Calculated properties

1. Ru₃Rh₂CoAl₆ in Immm: WC (remark: doubtful: it includes the strain energy of another functional's geometry) formation energy -0.79 eV per atom
2. PtSeTe in P2₁/m: mBEEF (remark: doubtful: it includes the strain energy of another functional's geometry) formation energy -0.41 eV per atom
3. MgGaAlSe₂Te₂ in C2: DFT (r2SCAN) formation energy -0.84 eV per atom
4. InAl2As3 in Cmc21: SevenNet-0 (machine-learned potential) formation energy -0.41 eV per atom
5. Ag2HgSiOSe3 in Cm: hybrid DFT (HSE06) formation energy -0.57 eV per atom
6. Sr₂Zr₂Sb₂OF₂ in I4/mmm: hybrid DFT (HSE06) (remark: doubtful: it includes the strain energy of another functional's geometry) formation energy -2.42 eV per atom
7. Hf₅ZrVSb₂ in Amm2: DFT (r2SCAN) formation energy -0.38 eV per atom
8. vacancy-ordered double perovskite Rb2TiCl6 in Fm-3m: vdW-DF formation energy -2.19 eV per atom; vs experiment: formation enthalpy -1767 kJ/mol
9. La4Fe2AlGaC2 in I4/mmm: MACE-MPA-0 (machine-learned potential) formation energy -0.28 eV per atom
10. HfZrTiPtAu₂Al₃ in Pm: LAK (remark: doubtful: it includes the strain energy of another functional's geometry) formation energy -0.76 eV per atom
11. CaWO₄ in I4₁/amd: hybrid DFT (HSE06) formation energy -2.63 eV per atom; vs experiment: CaWO4 (I41/a): formation enthalpy -392.5 kcal/mol (298 K)
12. Mg₂AgF₅ in Cmcm: DFT (r2SCAN) formation energy -3.12 eV per atom
13. LuScCu₂O₂SeS in Imm2: DFT (PBEsol) formation energy -1.94 eV per atom
14. Ni₂AuZn in Pmmn: GAM (remark: doubtful: it includes the strain energy of another functional's geometry) formation energy -0.05 eV per atom
15. Zr₂Nb₂C₃ in R-3m: hybrid DFT (HSE06) (remark: doubtful: it includes the strain energy of another functional's geometry) formation energy -0.73 eV per atom
16. CePd2Al7In in Cm: PET-OMat-S (machine-learned potential) formation energy -0.49 eV per atom
17. FePt2Ga in I4/mmm: DFT (r2SCAN) formation energy -0.47 eV per atom
18. α-OsP₄: hybrid DFT (HSE06) formation energy -0.51 eV per atom
19. CaMgAg₅ in I-4m2: r2SCAN+D3(BJ)-ATM+SOC formation energy -0.20 eV per atom
20. Ti₃Ir in Fm-3m: rev-vdW-DF2 (remark: doubtful: it includes the strain energy of another functional's geometry) formation energy -0.54 eV per atom
21. LaPd₂GeSb in P4/nmm: DFT (PBEsol) formation energy -0.94 eV per atom
22. Ti2RhPtCuAgAl2 in I-4: DFT (PBEsol) formation energy -0.61 eV per atom
23. ZrO₂ in C2/m: SevenNet-0+D3(BJ) (machine-learned potential) formation energy -3.29 eV per atom; vs experiment: ZrO2 (phase not stated): formation enthalpy -1100.6 kJ/mol (298 K)
24. AuCuGa₂O₄ in P-6m2: r2SCAN+D4 formation energy -1.46 eV per atom
25. TiMn₂Ga₃ in Cmmm: MACE-MPA-0 (machine-learned potential) formation energy -0.28 eV per atom
26. HfMn2P2 in I4/mmm: hybrid DFT (HSE06) (remark: doubtful: it includes the strain energy of another functional's geometry) formation energy -0.19 eV per atom
27. Rb₂WF₄Cl₂ in C2/m: r2SCAN+SOC (remark: doubtful: it includes the strain energy of another functional's geometry) formation energy -2.41 eV per atom
28. BaLaZrTiN₅ in I4/mmm: WC (remark: doubtful: it includes the strain energy of another functional's geometry) formation energy -1.50 eV per atom
29. Sr4Sn4O11 in Pm: DFT (PBEsol) formation energy -2.22 eV per atom
30. Zr6AlGaSe2 in Amm2: DFT (LDA) (remark: doubtful: it includes the strain energy of another functional's geometry) formation energy -0.73 eV per atom
31. Sb2STe2 in Pm, sheet, 1 layer: MS-B86bl (remark: doubtful: it includes the strain energy of another functional's geometry) formation energy -0.11 eV per atom
32. Bi2Sb4S3Te6 in Cm, sheet, 1 layer: PET-OMat-S+D3(BJ) (machine-learned potential) formation energy -0.15 eV per atom